Calculated properties

amorphous In-Ga-Zn-O (In:Ga:Zn = 1:1:4), O atom (bonded to 4 Zn; 3.02 Å from the defect) at an O vacancy holding one H (charge +1; as H on metal; the missing O was bonded to 4 Zn; nearest metals Zn at 2.0 Å, Zn at 2.0 Å, Zn at 2.0 Å, Zn at 3.0 Å and Zn at 3.4 Å) / r²SCAN (remark: not checked against measurements; a learned potential made the glass; without the cell's charged background, about 0.2 eV higher per unit of positive charge; with the core hole its sign may differ) / initial-state O 1s binding energy relative to the average for oxygen in the defect-free film: 0.20 eV / initial-state oxygen 1s core-electron binding energy minus that of the same atom without the defect: 0.09 eV
amorphous In-Ga-Zn-O (In:Ga:Zn = 1:3:6), O atom (bonded to 1 Ga and 2 Zn; 3.31 Å from the defect) at an O vacancy holding one H (charge -1; as H on metal; the missing O was bonded to 1 Ga and 3 Zn; nearest metals Zn at 1.4 Å, Zn at 1.4 Å, Zn at 1.6 Å, Zn at 3.4 Å and Zn at 3.4 Å) / r²SCAN (remark: not checked against measurements; a learned potential made the glass; metals trap two of the electrons, and in HSE06 such forms are almost never as stable as charge +1; without the cell's charged background, about 0.2 eV higher per unit of positive charge; with the core hole its sign may differ) / initial-state O 1s binding energy relative to the average for oxygen in the defect-free film: -0.09 eV / initial-state oxygen 1s core-electron binding energy minus that of the same atom without the defect: -0.14 eV
glassy InGaZnO4, O atom (bonded to 2 In and 1 Ga; 3.17 Å from the defect) at an O vacancy (charge 0; the missing O was bonded to 2 Ga and 1 Zn; nearest metals Ga at 1.6 Å, Zn at 1.6 Å, Ga at 1.7 Å, Zn at 3.1 Å and In at 3.3 Å) / r²SCAN (remark: not checked against measurements; a learned potential made the glass; with the core hole its sign may differ) / initial-state O 1s binding energy relative to the average for oxygen in the defect-free film: 0.34 eV / initial-state oxygen 1s core-electron binding energy minus that of the same atom without the defect: -0.23 eV
amorphous In-Ga-Zn oxide (In:Ga:Zn = 2:2:1), O atom (bonded to 3 Ga; 2.38 Å from the defect) at interstitial H (charge +1; as a hydroxyl; nearest metals Ga at 2.3 Å, Zn at 2.6 Å, Ga at 2.9 Å, In at 3.1 Å and Ga at 3.2 Å) / r²SCAN (remark: not checked against measurements; a learned potential made the glass; includes a lasting rearrangement of the glass; without the cell's charged background, about 0.2 eV higher per unit of positive charge; with the core hole its sign may differ) / initial-state O 1s binding energy relative to the average for oxygen in the defect-free film: 0.58 eV / initial-state oxygen 1s core-electron binding energy minus that of the same atom without the defect: 0.02 eV
amorphous In-Ga oxide (In:Ga = 1:2), O atom (bonded to 2 In and 1 Ga; 3.91 Å from the defect) at interstitial H (charge -1; as a hydroxyl; nearest metals Ga at 2.5 Å, In at 2.6 Å, Ga at 2.7 Å, In at 2.7 Å and In at 3.5 Å) / r²SCAN (remark: not checked against measurements; a learned potential made the glass; metals trap two of the electrons, and in HSE06 such forms are almost never as stable as charge +1; includes a lasting rearrangement of the glass; without the cell's charged background, about 0.2 eV higher per unit of positive charge; with the core hole its sign may differ) / initial-state O 1s binding energy relative to the average for oxygen in the defect-free film: -0.14 eV / initial-state oxygen 1s core-electron binding energy minus that of the same atom without the defect: -0.12 eV
amorphous In-Ga-O with In:Ga = 1:5, O atom (bonded to 3 Ga; 3.73 Å from the defect) at an O vacancy holding one H (charge -1; as H on metal; the missing O was bonded to 3 Ga; nearest metals Ga at 1.6 Å, In at 1.8 Å, Ga at 2.1 Å, Ga at 3.1 Å and Ga at 3.4 Å) / r²SCAN (remark: not checked against measurements; a learned potential made the glass; metals trap two of the electrons, and in HSE06 such forms are almost never as stable as charge +1; without the cell's charged background, about 0.2 eV higher per unit of positive charge; with the core hole its sign may differ) / initial-state O 1s binding energy relative to the average for oxygen in the defect-free film: 0.82 eV / initial-state oxygen 1s core-electron binding energy minus that of the same atom without the defect: 0.17 eV
amorphous In-Ga-Zn oxide (In:Ga:Zn = 3:1:1), O atom (bonded to 2 In, 1 Ga and 1 Zn; 3.92 Å from the defect) at interstitial H (charge -1; as H on metal; nearest metals In at 1.9 Å, In at 2.1 Å, In at 2.9 Å, In at 3.2 Å and In at 3.7 Å) / r²SCAN (remark: not checked against measurements; a learned potential made the glass; usually not the lowest form at this charge; includes a lasting rearrangement of the glass; without the cell's charged background, about 0.2 eV higher per unit of positive charge; with the core hole its sign may differ) / initial-state O 1s binding energy relative to the average for oxygen in the defect-free film: -0.15 eV / initial-state oxygen 1s core-electron binding energy minus that of the same atom without the defect: -0.09 eV
amorphous Ga-Zn-O with Ga:Zn = 1:1, O atom (bonded to 3 Ga; 2.78 Å from the defect) at interstitial H (charge -1; as a hydroxyl; nearest metals Ga at 2.5 Å, Ga at 2.5 Å, Zn at 2.5 Å, Zn at 2.6 Å and Zn at 2.8 Å) / r²SCAN (remark: not checked against measurements; a learned potential made the glass; metals trap two of the electrons, and in HSE06 such forms are almost never as stable as charge +1; without the cell's charged background, about 0.2 eV higher per unit of positive charge; with the core hole its sign may differ) / initial-state O 1s binding energy relative to the average for oxygen in the defect-free film: 0.19 eV / initial-state oxygen 1s core-electron binding energy minus that of the same atom without the defect: -0.06 eV
glassy Ga2O3, O atom (bonded to 4 Ga; to 3 Ga without the defect; 3.27 Å from the defect) at an O vacancy (charge +2; the missing O was bonded to 3 Ga; nearest metals Ga at 2.0 Å, Ga at 2.1 Å, Ga at 2.7 Å, Ga at 3.0 Å and Ga at 3.0 Å) / r²SCAN (remark: not checked against measurements; a learned potential made the glass; without the cell's charged background, about 0.2 eV higher per unit of positive charge; with the core hole its sign may differ) / initial-state O 1s binding energy relative to the average for oxygen in the defect-free film: -0.23 eV / initial-state oxygen 1s core-electron binding energy minus that of the same atom without the defect: 0.14 eV
amorphous In-Ga-Zn oxide (In:Ga:Zn = 1:3:2), O atom (bonded to 2 Ga and 2 Zn; 2.54 Å from the defect) at an O vacancy holding one H (charge -1; as H on metal; the missing O was bonded to 3 Ga and 1 Zn; nearest metals Ga at 2.0 Å, Ga at 2.2 Å, Ga at 2.4 Å, Zn at 2.4 Å and Ga at 3.0 Å) / r²SCAN (remark: not checked against measurements; a learned potential made the glass; it may ionize in a larger cell; metals trap two of the electrons, and in HSE06 such forms are almost never as stable as charge +1; includes a lasting rearrangement of the glass; without the cell's charged background, about 0.2 eV higher per unit of positive charge; with the core hole its sign may differ) / initial-state O 1s binding energy relative to the average for oxygen in the defect-free film: 0.29 eV / initial-state oxygen 1s core-electron binding energy minus that of the same atom without the defect: -0.12 eV
amorphous In-Zn-O with In:Zn = 1:3, O atom (of a hydroxyl; neighbours Zn at 1.97 Å (which has 4 O), Zn at 2.07 Å (4 O), Zn at 2.15 Å (4 O); H at 1.006 Å; 1.01 Å from the defect) at interstitial H (charge +1; as a hydroxyl; nearest metals Zn at 2.4 Å, Zn at 2.5 Å, Zn at 2.6 Å, In at 2.7 Å and Zn at 2.8 Å) / r²SCAN (remark: not checked against measurements; a learned potential made the glass; includes a lasting rearrangement of the glass; without the cell's charged background, about 0.2 eV higher per unit of positive charge; with the core hole its sign may differ) / initial-state O 1s binding energy relative to the average for oxygen in the defect-free film: 0.96 eV / initial-state oxygen 1s core-electron binding energy minus that of the same atom without the defect: 1.16 eV
amorphous In-Ga-Zn-O (In:Ga:Zn = 2:1:1), O atom (bonded to 3 In and 1 Zn; 2.90 Å from the defect) at interstitial H (charge -1; as H on metal; nearest metals Zn at 1.6 Å, In at 1.8 Å, In at 3.2 Å, In at 3.4 Å and Ga at 3.5 Å) / r²SCAN (remark: not checked against measurements; a learned potential made the glass; usually not the lowest form at this charge; includes a lasting rearrangement of the glass; without the cell's charged background, about 0.2 eV higher per unit of positive charge; with the core hole its sign may differ) / initial-state O 1s binding energy relative to the average for oxygen in the defect-free film: -0.07 eV / initial-state oxygen 1s core-electron binding energy minus that of the same atom without the defect: -0.17 eV
amorphous In-Ga-Zn-O (In:Ga:Zn = 5:1:6), O atom (bonded to 1 In and 3 Zn; 3.16 Å from the defect) at interstitial H (charge -1; as H on metal; nearest metals Zn at 1.6 Å, In at 2.0 Å, Zn at 3.0 Å, Ga at 3.1 Å and Zn at 3.2 Å) / r²SCAN (remark: not checked against measurements; a learned potential made the glass; usually not the lowest form at this charge; without the cell's charged background, about 0.2 eV higher per unit of positive charge; with the core hole its sign may differ) / initial-state O 1s binding energy relative to the average for oxygen in the defect-free film: -0.09 eV / initial-state oxygen 1s core-electron binding energy minus that of the same atom without the defect: -0.06 eV
amorphous In-Ga-Zn oxide (In:Ga:Zn = 4:2:3), O atom (bonded to 1 In, 1 Ga and 1 Zn; 3.47 Å from the defect) at interstitial H (charge +1; as a hydroxyl; nearest metals Zn at 2.5 Å, In at 2.6 Å, In at 2.9 Å, In at 3.1 Å and Ga at 3.2 Å) / r²SCAN (remark: not checked against measurements; a learned potential made the glass; without the cell's charged background, about 0.2 eV higher per unit of positive charge; with the core hole its sign may differ) / initial-state O 1s binding energy relative to the average for oxygen in the defect-free film: 0.39 eV / initial-state oxygen 1s core-electron binding energy minus that of the same atom without the defect: 0.22 eV
amorphous In-Ga-Zn-O (In:Ga:Zn = 3:1:2), O atom (bonded to 1 In, 1 Ga and 2 Zn; to 1 In, 1 Ga and 1 Zn without the defect; 3.52 Å from the defect) at interstitial H (charge +1; as a hydroxyl; nearest metals Zn at 2.4 Å, In at 2.7 Å, In at 2.7 Å, In at 2.7 Å and Ga at 3.4 Å) / r²SCAN (remark: not checked against measurements; a learned potential made the glass; without the cell's charged background, about 0.2 eV higher per unit of positive charge; with the core hole its sign may differ) / initial-state O 1s binding energy relative to the average for oxygen in the defect-free film: -0.17 eV / initial-state oxygen 1s core-electron binding energy minus that of the same atom without the defect: 0.00 eV
amorphous In-Zn-O with In:Zn = 1:1, O atom (bonded to 1 In and 3 Zn; 2.84 Å from the defect) at an O vacancy holding one H (charge +1; as H on metal; the missing O was bonded to 1 In and 3 Zn; nearest metals Zn at 1.9 Å, Zn at 2.0 Å, Zn at 2.1 Å, Zn at 2.7 Å and In at 3.0 Å) / r²SCAN (remark: not checked against measurements; a learned potential made the glass; includes a lasting rearrangement of the glass; without the cell's charged background, about 0.2 eV higher per unit of positive charge; with the core hole its sign may differ) / initial-state O 1s binding energy relative to the average for oxygen in the defect-free film: 0.33 eV / initial-state oxygen 1s core-electron binding energy minus that of the same atom without the defect: 0.11 eV
amorphous In-Ga-Zn-O (In:Ga:Zn = 2:1:3), O atom (bonded to 1 In, 2 Ga and 1 Zn; 2.85 Å from the defect) at an O vacancy holding one H (charge -1; as H on metal; the missing O was bonded to 2 In and 1 Zn; nearest metals Zn at 1.8 Å, In at 2.1 Å, In at 2.3 Å, In at 3.3 Å and In at 3.4 Å) / r²SCAN (remark: not checked against measurements; a learned potential made the glass; metals trap two of the electrons, and in HSE06 such forms are almost never as stable as charge +1; includes a lasting rearrangement of the glass; without the cell's charged background, about 0.2 eV higher per unit of positive charge; with the core hole its sign may differ) / initial-state O 1s binding energy relative to the average for oxygen in the defect-free film: 0.59 eV / initial-state oxygen 1s core-electron binding energy minus that of the same atom without the defect: 0.14 eV
amorphous In-Ga-Zn-O (In:Ga:Zn = 10:1:1), O atom (bonded to 5 In; to 4 In without the defect; 3.86 Å from the defect) at interstitial H (charge +1; as a hydroxyl; nearest metals Ga at 2.4 Å, In at 2.6 Å, In at 2.9 Å, In at 3.1 Å and In at 3.3 Å) / r²SCAN (remark: not checked against measurements; a learned potential made the glass; includes a lasting rearrangement of the glass; without the cell's charged background, about 0.2 eV higher per unit of positive charge; with the core hole its sign may differ) / initial-state O 1s binding energy relative to the average for oxygen in the defect-free film: -0.10 eV / initial-state oxygen 1s core-electron binding energy minus that of the same atom without the defect: 0.30 eV
amorphous In-Ga-Zn-O (In:Ga:Zn = 1:1:2), O atom (neighbours Ga at 1.88 Å (which has 4 O), Zn at 1.96 Å (4 O), In at 2.16 Å (4 O), Zn at 2.28 Å (4 O); 2.61 Å from the defect) at an O vacancy holding one H (charge +1; as H on metal; the missing O was bonded to 1 In, 1 Ga and 1 Zn; nearest metals Ga at 1.6 Å, In at 2.1 Å, Zn at 2.4 Å, Zn at 3.2 Å and Zn at 3.3 Å) / r²SCAN (remark: not checked against measurements; a learned potential made the glass; without the cell's charged background, about 0.2 eV higher per unit of positive charge; with the core hole its sign may differ) / initial-state O 1s binding energy relative to the average for oxygen in the defect-free film: 0.82 eV / initial-state oxygen 1s core-electron binding energy minus that of the same atom without the defect: 0.57 eV
amorphous In-Ga oxide (In:Ga = 1:1), O atom (bonded to 3 In and 1 Ga; to 2 In and 2 Ga without the defect; 2.51 Å from the defect) at interstitial H (charge -1; as H on metal; nearest metals Ga at 1.7 Å, Ga at 2.2 Å, In at 2.3 Å, In at 2.9 Å and Ga at 3.1 Å) / r²SCAN (remark: not checked against measurements; a learned potential made the glass; usually not the lowest form at this charge; includes a lasting rearrangement of the glass; without the cell's charged background, about 0.2 eV higher per unit of positive charge; with the core hole its sign may differ) / initial-state O 1s binding energy relative to the average for oxygen in the defect-free film: -0.27 eV / initial-state oxygen 1s core-electron binding energy minus that of the same atom without the defect: -0.40 eV
amorphous In-Ga-Zn-O (In:Ga:Zn = 4:1:1), O atom (bonded to 4 In; 3.32 Å from the defect) at an O vacancy holding two H (charge 0; as two H on metals; the missing O was bonded to 4 In; nearest metals In at 2.2 Å, In at 2.2 Å, In at 2.2 Å, In at 2.3 Å and In at 3.7 Å) / r²SCAN (remark: not checked against measurements; a learned potential made the glass; includes a lasting rearrangement of the glass; with the core hole its sign may differ) / initial-state O 1s binding energy relative to the average for oxygen in the defect-free film: -0.34 eV / initial-state oxygen 1s core-electron binding energy minus that of the same atom without the defect: -0.13 eV
amorphous In-Zn-O with In:Zn = 5:1, O atom (bonded to 4 In; 3.98 Å from the defect) at an O vacancy (charge +2; the missing O was bonded to 1 In and 2 Zn; nearest metals In at 2.4 Å, Zn at 2.4 Å, Zn at 2.7 Å, In at 3.6 Å and In at 3.7 Å) / r²SCAN (remark: not checked against measurements; a learned potential made the glass; without the cell's charged background, about 0.2 eV higher per unit of positive charge; with the core hole its sign may differ) / initial-state O 1s binding energy relative to the average for oxygen in the defect-free film: 0.05 eV / initial-state oxygen 1s core-electron binding energy minus that of the same atom without the defect: 0.10 eV
amorphous In-Ga oxide (In:Ga = 3:1), O atom (bonded to 2 In and 1 Ga; to 3 In and 1 Ga without the defect; 1.94 Å from the defect) at an O vacancy (charge +2; the missing O was bonded to 4 In; nearest metals In at 2.0 Å, In at 2.2 Å, In at 2.3 Å, In at 3.0 Å and Ga at 3.2 Å) / r²SCAN (remark: not checked against measurements; a learned potential made the glass; without the cell's charged background, about 0.2 eV higher per unit of positive charge; with the core hole its sign may differ) / initial-state O 1s binding energy relative to the average for oxygen in the defect-free film: 0.42 eV / initial-state oxygen 1s core-electron binding energy minus that of the same atom without the defect: 0.38 eV
amorphous In-Ga-Zn-O (In:Ga:Zn = 1:2:1), O atom (bonded to 1 In, 1 Ga and 2 Zn; 3.47 Å from the defect) at interstitial H (charge -1; as a hydroxyl; nearest metals Ga at 2.5 Å, Ga at 2.6 Å, Zn at 2.6 Å, In at 2.8 Å and Ga at 2.8 Å) / r²SCAN (remark: not checked against measurements; a learned potential made the glass; it may ionize in a larger cell; metals trap two of the electrons, and in HSE06 such forms are almost never as stable as charge +1; without the cell's charged background, about 0.2 eV higher per unit of positive charge; with the core hole its sign may differ) / initial-state O 1s binding energy relative to the average for oxygen in the defect-free film: -0.32 eV / initial-state oxygen 1s core-electron binding energy minus that of the same atom without the defect: -0.05 eV
amorphous In-Zn-O with In:Zn = 1:5, O atom (bonded to 1 In and 3 Zn; 3.78 Å from the defect) at an O vacancy holding two H (charge +2; as one H on metal and a hydroxyl; the missing O was bonded to 1 In and 3 Zn; nearest metals Zn at 1.9 Å, Zn at 2.2 Å, In at 2.3 Å, Zn at 2.8 Å and Zn at 3.1 Å) / r²SCAN (remark: not checked against measurements; a learned potential made the glass; without the cell's charged background, about 0.2 eV higher per unit of positive charge; with the core hole its sign may differ) / initial-state O 1s binding energy relative to the average for oxygen in the defect-free film: 0.44 eV / initial-state oxygen 1s core-electron binding energy minus that of the same atom without the defect: 0.08 eV
amorphous In-Zn-O with In:Zn = 1:2, O atom (bonded to 3 In and 2 Zn; 2.98 Å from the defect) at interstitial H (charge -1; as a hydroxyl; nearest metals Zn at 2.4 Å, Zn at 2.5 Å, In at 2.6 Å, In at 2.6 Å and In at 2.8 Å) / r²SCAN (remark: not checked against measurements; a learned potential made the glass; it may ionize in a larger cell; metals trap two of the electrons, and in HSE06 such forms are almost never as stable as charge +1; includes a lasting rearrangement of the glass; without the cell's charged background, about 0.2 eV higher per unit of positive charge; with the core hole its sign may differ) / initial-state O 1s binding energy relative to the average for oxygen in the defect-free film: -0.43 eV / initial-state oxygen 1s core-electron binding energy minus that of the same atom without the defect: -0.11 eV